Compound & Space group & Method & Hole mass (harmonic mean over directions) [m_e] \\
\hline
TiSiO4 & Cmmm & DFT-PBE & 1.849 \\